Calculated properties

aluminum chromium oxide AlCr2O6 in P4_2/mnm, no. 136; r²SCAN; volume: 9.2 Å³/atom
Cs2CdTe2 in Ibam; HSE; theoretical band gap: 2.84 eV